Simulation summary

r2SCAN gives an O atom (bonded to 2 In and 2 Zn; 3.89 Å from the defect) at interstitial H (charge +1; as a hydroxyl; nearest metals Ga at 2.4 Å, In at 2.7 Å, Zn at 2.9 Å, In at 2.9 Å and Zn at 3.2 Å) in low-density amorphous InGaZnO$_{4}$ (4.75 g/cm³) (remark: not checked against measurements; a learned potential made the glass; without the cell's charged background, about 0.2 eV higher per unit of positive charge; with the core hole its sign may differ) an O 1s binding energy shift in the initial-state approximation, relative to the O mean in the pristine film of 0.42 eV and an initial-state O 1s core-level shift (CLS) from the same atom's binding energy in the pristine structure of 0.23 eV. transition-state theory on HSE06-D3(BJ)//r2SCAN+rVV10 with a ωB97M-V cluster correction predicts that the etch step (*Si)(*SiH)2SiH + HCl(g) → (*SiH)2SiHCl + *SiH (HCl breaking the Si-Si back bond) on H-terminated Si(110) (one H per surface Si atom) (supercell cross-section 1.25 nm²) (remark: r2SCAN+rVV10 missed its lab check on barriers) has a log₁₀[r(1 Torr, 25 °C)/s⁻¹] for reaction from the gas phase (r per free site) of -35.3, a log₁₀[r(1 Torr, 250 °C)/s⁻¹] for reaction from the gas phase (r per free site) of -18.8, a log₁₀[r(1 Torr, 600 °C)/s⁻¹] for reaction from the gas phase (r per free site) of -9.9 and a decadic logarithm of the barrier-crossing rate constant in s⁻¹ from the adsorbed state at 25 °C of -28.6.